PBEsol gives Cs2PbCdBr6 (P4/mmm) an atomic volume of 36.8 Å^3/atom.

SevenNet-l3i5 (machine-learned potential) predicts that Al2As3In2P (Amm2, orthorhombic) has a formation energy from the elements of -0.38 eV atom⁻¹.